Simulation summary

[RPBE] nickel in Fm-3m, #225, Br_i, ferromagnetic, another low-energy site, Br coordinated by 7 Ni, 1.52 Å from the nearest ideal Ni lattice site: closest Br-Ni contact = 2.13 Å
[r²SCAN] dinickel silicide in Pnma, #62, Br interstitial migration, Br replacing Si by kick-out at equilibrium, rate-limiting saddle for [010] diffusion, Br first shell 7 Ni + 2 Si, Ni and Si host atoms displaced off ideal sites: closest Br-Ni contact = 2.19 Å, closest Br-Si contact = 2.28 Å, Br offset from the closest perfect-lattice Si position (a vacancy) = 0.90 Å, Br displacement from the center of the nearest Ni vacancy = 1.5 Å